* gas-phase reaction WBr6 + H2O → WBr5(OH) + HBr: r2SCAN-D4//PBE0-D3(BJ) (remark: not checked against measurements) reaction enthalpy at 298 K -6.8 kJ/mol